Calculated properties

With LDA, we obtain for rhombohedral Ba2BiTaO6 (space group R-3) (+1% biaxial strain in the (0001) plane) a strain energy of 2.455 meV per atom and a ⟨σ∥⟩ (tension positive) of 2.555 GPa.
Calculations on rock-salt ZrN (space group Fm-3m) (+4.5% biaxial strain in the (110) plane) with SevenNet-l3i5 (machine-learned potential) yield a strain energy of 57.76 meV per atom and a ⟨σ∥⟩ (tension positive) of 15.65 GPa.
Calculations on rhombohedral ZrSn3S8 (space group R-3m) (+1.5% biaxial strain in the (0001) plane) with PET-OMat-S+D3(BJ) (machine-learned potential) yield a strain energy of 3.183 meV per atom and a ⟨σ∥⟩ (tension positive) of 1.451 GPa.
With PET-OMat-S (machine-learned potential), we obtain for Ti6CN5 (space group C2/m) (+3% biaxial strain in the (001) plane) a strain energy of 28.21 meV per atom and a ⟨σ∥⟩ (tension positive) of 14.73 GPa.
With rigid-ion Morse (force field), we obtain for rhombohedral Mg2TiSiO6 (space group R3) (+1.2% uniaxial strain along [11-20]) a strain energy of 1.155 meV per atom and a uniaxial stress σ (positive in tension) of 3.232 GPa.
With MACE-MPA-0 (machine-learned potential), we obtain for rhombohedral cadmium metastannate (space group R32) (+2% biaxial strain in the (11-20) plane) a strain energy of 5.958 meV per atom and a ⟨σ∥⟩ (tension positive) of 3.500 GPa.
Calculations on rhombohedral Ge4TeSe3 (space group R3m) (+1.2% uniaxial strain along [0001]) with PBEsol (remark: doubtful) yield a strain energy of 0.390 meV per atom.
With SevenNet-0 (machine-learned potential), we obtain for monoclinic In4Ga2PAs5 (space group C2) (+1.5% biaxial strain in the (001) plane, other dimensions held) a strain energy of 3.846 meV per atom and a ⟨σ∥⟩ (tension positive) of 1.468 GPa.
Calculations on monoclinic AuSbV2O7 (space group C2) (+3% biaxial strain in the (001) plane) with PBEsol yield a strain energy of 4.373 meV per atom and a ⟨σ∥⟩ (tension positive) of 1.780 GPa.
With MACE-MPA-0 (machine-learned potential), we obtain for orthorhombic SnSiO4 (space group Cmmm) (+0.5% uniaxial strain along [100]) a strain energy of 0.306 meV per atom and a uniaxial stress σ (positive in tension) of 1.925 GPa.
Calculations on monoclinic Ga2Al3P2As3 (space group Cm) (+3.6% biaxial strain in the (001) plane) with PBE yield a strain energy of 20.69 meV per atom and a ⟨σ∥⟩ (tension positive) of 3.987 GPa.
With GFN1-xTB (tight binding), we obtain for tetragonal CoNiSi4 (space group P4/mmm) (-1% uniaxial strain along [001]) a strain energy of 0.262 meV per atom and a uniaxial stress σ (positive in tension) of -0.684 GPa.